First-principles data

Crystal & Symmetry & Case & Functional & Calculated band gap [eV] \\
\hline
ZrPt$_{3}$SSe$_{7}$ & Cm, No. 8 & - & r2SCAN+rVV10 & 0.18 \\
MgYPd4SnPb & C2/m & - & mBEEF & 0.00 \\
Ti$_{8}$Pt & I4/mmm, No. 139 & - & r2SCAN & 0.00 \\
Y6WS12 & R-3 & -2.4% biaxial strain in the (0001) plane & HSE06 & 1.24 \\